Computed values

When the (103) surface of SbAsSe₃ in Pnma is calculated with r2SCAN+D4, the surface energy per unit area is 0.25 J m-2.